First-principles data

Task: estimate the r2SCAN result for Hf3MoC4 (R-3m).
Answer: RMS Fermi velocity vF,rms 4.06 10⁵ m/s, plasma frequency along the a axis 2.81 eV, plasma frequency along the b axis 2.81 eV and intraband plasma frequency for c-axis polarisation 2.85 eV

Task: estimate the r2SCAN result for LaNi3Si2 (P63/mmc).
Answer: heat of formation -0.7 eV atom⁻¹

Q: What does r2SCAN give for Ga5Ge (Cmmm)?
A: The plasma frequency anisotropy ωp,mid/ωp,max along the principal axes is 0.99, the α_sol (flat surface) is 9 %, the light transmittance τv of a layer of thickness 200 nm under daylight illumination is 0.00 %, the LSPR quality factor −ε′/ε″ (λ = 555 nm) is 2.56, the reflectance (555 nm) is 90 % and the difference in reflectivity between polarization directions at a wavelength of 555 nm is 1 points.

Task: estimate the r2SCAN result for scandium monocarbide (ScC) (Pnma).
Answer: heat of formation -0.6 eV atom⁻¹

Task: estimate the Boltzmann equation in r2SCAN+U, with Ni's mass set to 235 result for Ni2Ge3O8 (C2/m) (temperature: 300, grain: 50, mass of: Ni, mass: 235.0).
Answer: average phonon linewidth-to-frequency ratio at 300 K from the r2SCAN+U Boltzmann transport equation with the mass of one element modified 1.36 %, relative coherence contribution to the lattice thermal conductivity at 300 K (BTE, r2SCAN+U, mass of one element modified) 2.40 %, four-phonon scattering fraction for heat-carrying phonons at 300 K (BTE, r2SCAN+U, one element's mass changed) 3.5 % and Λ50 at 300 K (phonon BTE, r2SCAN+U, mass of one element changed) 135.8 nm

Task: estimate the an optimally tuned hybrid with spin-orbit coupling result for MgInF5 (C2/c).
Answer: computed electronic band gap 10.4 eV

Q: What does r2SCAN+rVV10 give for Hg4TeS3 (Pmn21)?
A: The volume is 28 Å³/atom.

Q: What does r2SCAN give for In2GeTe6 (C2/c)?
A: The high-frequency dielectric constant is 11.03.

Task: estimate the r2SCAN result for cobalt digermanide (CoGe2) (Cmce).
Answer: heat of formation 0.0 eV atom⁻¹

Q: What does HSE06 give for InSnBr3 (R3c)?
A: The heat of formation is -0.8 eV atom⁻¹.

Task: estimate the r2SCANh result for Bi2MgSnO6 (R3).
Answer: volume 13 Å³/atom

Task: estimate the r2SCAN result for Ta5GeSi2 (I4/mcm).
Answer: magnetic moment per atom 0.0 Bohr magnetons per atom

Q: What does r2SCAN give for the (001) surface of Sc7In3N2 (I4/mmm)?
A: The work function is 3.6 eV.

Task: estimate the HSE06 result for Tl2MnCl4 (P2_1/m).
Answer: computed smallest direct band-gap energy Eg,dir 4.43 eV

Task: estimate the r2SCAN+rVV10 result for aluminium arsenide (AlAs) (temperature: 450).
Answer: κL,c(450 K) from DFT (r2SCAN) + phonon BTE 58.66 W/m·K

Q: What does r2SCAN+rVV10 give for barium zinc oxysulfide (BaZnOS) (Cmcm)?
A: The magnetic moment per atom is 0.0 Bohr magnetons per atom.